First-principles data

Formula, Case, Method, Remark, Result
the reaction SiFI* → SiI* + F* on Si-terminated MnP-type RhSi(011) (axes b < a < c), -, optB88-vdW//rev-vdW-DF2, the same calculation in rev-vdW-DF2 missed its lab check, activation barrier relative to the adsorbed reactant 0.52 eV
CH₂OH(ads) → CHOH(ads) + H(ads) on NiSi(111) with mixed Ni/Si termination, -, optB88-vdW//rev-vdW-DF2, "the same calculation in rev-vdW-DF2 missed its lab check; the barrier may be too low, as DFT didn't follow the whole path", activation barrier relative to the adsorbed reactant 1.29 eV
Ti(NH₂)Cl₂(ads) → Ti(NH)Cl₂(ads) + H(ads) on TiN(100) with mixed N/Ti termination, -, optB88-vdW//rev-vdW-DF2, the same calculation in rev-vdW-DF2 missed its lab check, activation barrier relative to the adsorbed reactant 1.01 eV
reaction Ru(CH2CHCHCH2)(PhEt)* → Ru(CH2CHCHCH)(PhEt)* + H* on Ru(0001) precovered with 0.6 PhEt per nm², "1.59 nm² cell, PhEt: ethylbenzene", r²SCAN+rVV10//rev-vdW-DF2, the same calculation in rev-vdW-DF2 missed its lab check on clean surfaces' barriers, "activation barrier relative to the adsorbed reactant 0.33 eV; apparent activation barrier, referenced to the gas-phase reactant -2.94 eV"
the reaction CCHCHCHCCC* → CCCHCHCCC* + H* on Mo(110), -, r²SCAN+rVV10//rev-vdW-DF2, "the same calculation in rev-vdW-DF2 missed its lab check; the barrier may be far too high, as the path may not begin at the reactant's lowest pose", activation barrier relative to the adsorbed reactant 0.48 eV
surface step IrO(acac)* → IrO* + acac* on the Ir(111) surface, acac: acetylacetonate, rev-vdW-DF2, this method missed its lab check; DFT didn't follow the whole path; the saddle is mainly another motion than the bond's breaking, activation barrier relative to the adsorbed reactant 0.53 eV
"I atom transfer from adsorbed SiCl₂I₂ to the Si-terminated TaSi₂(101̄2) surface, leaving SiCl₂I*", -, optB88-vdW//rev-vdW-DF2, the same calculation in rev-vdW-DF2 missed its lab check, "activation barrier relative to the adsorbed reactant 0.11 eV; apparent activation barrier, referenced to the gas-phase reactant -0.54 eV"
CH₃CCH(ads) → CH₃CC(ads) + H(ads) on Si-terminated tetragonal MoSi₂(112), -, RPBE//rev-vdW-DF2, -, "activation barrier relative to the adsorbed reactant 0.97 eV; apparent activation barrier, referenced to the gas-phase reactant -0.30 eV"
SiHN(CH₃)₂(a) → SiN(CH₃)₂(a) + H(a) on the W(110) facet, -, optB88-vdW//rev-vdW-DF2, the same calculation in rev-vdW-DF2 missed its lab check, activation barrier relative to the adsorbed reactant 0.04 eV
CH₂NC(ads) → CHNC(ads) + H(ads) on CoSi(100) with mixed Co/Si termination, -, RPBE//rev-vdW-DF2, -, activation barrier relative to the adsorbed reactant 0.59 eV
CH₃C(CH)O(a) → CH₃C(C)O(a) + H(a) on the Ni(111) facet, -, optB88-vdW//rev-vdW-DF2, the same calculation in rev-vdW-DF2 missed its lab check, activation barrier relative to the adsorbed reactant 0.64 eV
"H atom transfer from adsorbed CH₃CHCH to the Al-terminated RuAl(100) surface, leaving CH₃CCH*", -, RPBE//rev-vdW-DF2, -, activation barrier relative to the adsorbed reactant 1.46 eV